Computed values

amorphous In-Ga oxide (In:Ga = 2:1), O atom (bonded to 2 In and 1 Ga at 1.85 to 2.15 Å), defect-free, quenched sample 5 by r2SCAN with semicore states (remark: such values missed their lab check; a learned potential made the glass) → ¹⁷O quadrupolar coupling constant C_Q 5.98 MHz
amorphous Ga-Zn oxide (Ga:Zn = 5:1), O atom (bonded to 3 Ga at 1.84 to 1.99 Å), defect-free, quenched sample 7 by LAK on r2SCAN geometries (remark: such values missed their lab check; a learned potential made the glass) → ¹⁷O quadrupolar coupling constant C_Q 4.79 MHz
amorphous oxide with a metal composition of In:Ga:Zn = 1:2:1, O atom (bonded to 2 Ga and 1 Zn; 3.91 Å from the defect) at an O vacancy (charge +2; the missing O was bonded to 2 In, 1 Ga and 1 Zn; nearest metals In at 2.3 Å, In at 2.5 Å, Ga at 2.5 Å, Zn at 2.5 Å and In at 3.3 Å) by HSE06 on r2SCAN geometries (remark: such values missed their lab check; a learned potential made the glass) → ¹⁷O quadrupolar coupling constant C_Q 5.21 MHz
amorphous oxide with a metal composition of In:Ga:Zn = 1:3:6, O atom (bonded to 1 Ga and 3 Zn; 3.65 Å from the defect) at an O vacancy holding one H (charge +1; as H on metal; the missing O was bonded to 1 Ga and 2 Zn; nearest metals Zn at 1.8 Å, Ga at 1.8 Å, Ga at 2.8 Å, Zn at 2.9 Å and Zn at 3.4 Å) by DFT-r2SCAN (remark: such values missed their lab check; a learned potential made the glass) → ¹⁷O quadrupolar coupling constant C_Q 5.54 MHz, EFG asymmetry parameter η 0.53
amorphous In-Zn oxide (In:Zn = 1:1), O atom (neighbours In at 2.06 Å (which has 5 O), In at 2.08 Å (5 O), In at 2.17 Å (4 O); 2.54 Å from the defect) at interstitial H (charge -1; as H on metal; nearest metals In at 1.9 Å, Zn at 2.0 Å, In at 2.2 Å, In at 3.0 Å and In at 3.4 Å) by DFT-r2SCAN (remark: such values missed their lab check; a learned potential made the glass; usually not the lowest form at this charge; includes a lasting rearrangement of the glass) → ¹⁷O quadrupolar coupling constant C_Q 5.20 MHz, EFG asymmetry parameter η 0.62
amorphous In-Ga-O with In:Ga = 1:5, O atom (bonded to 3 Ga; 2.89 Å from the defect) at an O vacancy (charge 0; the missing O was bonded to 1 In and 2 Ga; nearest metals Ga at 1.4 Å, In at 2.0 Å, Ga at 2.7 Å, Ga at 2.9 Å and Ga at 3.3 Å) by LAK on r2SCAN geometries (remark: such values missed their lab check; a learned potential made the glass) → ¹⁷O quadrupolar coupling constant C_Q 5.11 MHz
amorphous oxide with a metal composition of In:Ga:Zn = 1:4:1, O atom (bonded to 1 In and 2 Ga; 3.18 Å from the defect) at an O vacancy (charge +2; the missing O was bonded to 3 In and 1 Ga; nearest metals In at 2.4 Å, In at 2.5 Å, In at 2.5 Å, Ga at 2.5 Å and Ga at 3.2 Å) by DFT-r2SCAN (remark: such values missed their lab check; a learned potential made the glass; includes a lasting rearrangement of the glass) → ¹⁷O quadrupolar coupling constant C_Q 3.75 MHz, EFG asymmetry parameter η 0.88
amorphous In-Zn oxide (In:Zn = 5:1), O atom (bonded to 4 In; 2.74 Å from the defect) at an O vacancy holding one H (charge +1; as H on metal; the missing O was bonded to 3 In and 1 Zn; nearest metals In at 2.1 Å, In at 2.2 Å, In at 2.6 Å, Zn at 3.3 Å and In at 3.4 Å) by HSE06 on r2SCAN geometries (remark: such values missed their lab check; a learned potential made the glass) → ¹⁷O quadrupolar coupling constant C_Q -2.09 MHz
glassy Ga2O3, O atom (bonded to 3 Ga at 1.83 to 2.01 Å) (the 3rd highest in coupling of 5 such), defect-free, quenched sample 6 by LAK on r2SCAN geometries (remark: such values missed their lab check; a learned potential made the glass) → ¹⁷O quadrupolar coupling constant C_Q 5.45 MHz
amorphous oxide with a metal composition of In:Ga:Zn = 2:1:3, O atom (bonded to 2 In and 2 Zn; 2.90 Å from the defect) at interstitial H (charge +1; as a hydroxyl; nearest metals In at 2.5 Å, Zn at 2.6 Å, In at 2.6 Å, Zn at 2.7 Å and Zn at 2.8 Å) by HSE06 on r2SCAN geometries (remark: such values missed their lab check; a learned potential made the glass) → ¹⁷O quadrupolar coupling constant C_Q 2.59 MHz
amorphous Ga-Zn oxide (Ga:Zn = 1:5), O atom (bonded to 4 Zn at 1.94 to 2.06 Å) (the higher in coupling of 2 such), defect-free, quenched sample 4 by LAK on r2SCAN geometries (remark: such values missed their lab check; a learned potential made the glass) → ¹⁷O quadrupolar coupling constant C_Q 2.90 MHz
glassy InGaZnO4, O atom (bonded to 1 Ga and 2 Zn; 2.63 Å from the defect) at an O vacancy with one H 2.1 Å away (charge -1; as H on metal; the missing O was bonded to 1 Ga and 2 Zn; the metals nearest to the vacant site are Zn at 1.4 Å, Ga at 1.6 Å, Zn at 2.8 Å, Zn at 3.4 Å and Zn at 3.6 Å) by HSE06 on r2SCAN geometries (remark: such values missed their lab check; a learned potential made the glass; metals trap two of the electrons, and in HSE06 such forms are almost never as stable as charge +1) → ¹⁷O quadrupolar coupling constant C_Q 5.90 MHz